With DFT (r2SCAN), we obtain for Si$_3$SnGe$_2$ (Cm) (remark: doubtful: it includes the strain energy of another functional's geometry) an alloy formation enthalpy from the Cm parent compounds SiGe and SiSn of 30.37 meV atom⁻¹.